Computed values

Within DFT-r2SCAN, LiAg2F4 in Fddd (remark: the magnetic order is undecided) is found to have a net magnetic moment μ of 0.14 Bohr magnetons per atom.
Within DFT-r2SCAN, Gd3As2Te in C2/m (remark: the magnetic order is undecided) is found to have a net magnetic moment μ of 0.00 Bohr magnetons per atom.
CaSb2Te4 in R-3m was studied in HSEsol, where its net magnetic moment μ equals 0.00 Bohr magnetons per atom.
1T-Nb2CS2 was studied in vdW-DF3-opt2, where its net magnetic moment μ equals 0.00 Bohr magnetons per atom.
D022 TaPd3 in I4/mmm was studied in DFT-r2SCAN, where its net magnetic moment μ equals 0.00 Bohr magnetons per atom.
FeV3 in Fm-3m was studied in DFT-r2SCAN, where its net magnetic moment μ equals 0.17 Bohr magnetons per atom.
Ti2Co3Sn2 in R3m was studied in DFT-r2SCAN (remark: the magnetic order is undecided), where its net magnetic moment μ equals 0.00 Bohr magnetons per atom.
CClF3 in Cmc2_1 was studied in rev-vdW-DF2, where its net magnetic moment μ equals 0.00 Bohr magnetons per atom.
alpha-PbAlO4B was studied in r2SCANh, where its net magnetic moment μ equals 0.00 Bohr magnetons per atom.
Within DFT-r2SCAN, AgMgGaSe3 in Cc is found to have a net magnetic moment μ of 0.00 Bohr magnetons per atom.
When MnCoO3 (R-3) is measured, the saturation moment per atom is 0.14 μB (ilmenite, approximate, per formula unit). Within DFT-r2SCAN, MnCoO3 in R-3 is found to have a net magnetic moment μ of 0.00 Bohr magnetons per atom.
Al2Ir2Eu in P4/nmm was studied in DFT-r2SCAN (remark: the magnetic order is undecided), where its net magnetic moment μ equals 0.00 Bohr magnetons per atom.
NiMnSi2 in P2_1 was studied in DFT-r2SCAN, where its net magnetic moment μ equals 0.00 Bohr magnetons per atom.
Ir2MoTi3 in Cmmm was studied in DFT-r2SCAN, where its net magnetic moment μ equals 0.00 Bohr magnetons per atom.
B4 MgS was studied in DFT-r2SCAN, where its net magnetic moment μ equals 0.00 Bohr magnetons per atom.
Within DFT-r2SCAN, Ni2MgO3 in Immm is found to have a net magnetic moment μ of 0.00 Bohr magnetons per atom.